Calculated properties

formula	case	method	remark	mean optical dielectric constant
polar orthorhombic (Pca21) HfO₂ with 12.5% Si on the cation sites, the dopants filling adjacent cation planes in turn, normal to the a axis	stress-free, Hf28Si4O64 cell	r²SCAN	not checked against measurements	4.58